DFT-r2SCAN gives BiW2O6 (C2/c) a density of 9.77 g/cm³, an energy above competing phases of 110 meV/atom, a cohesive energy of 5.87 eV/atom and a states at Fermi level of 0.35 per eV per atom.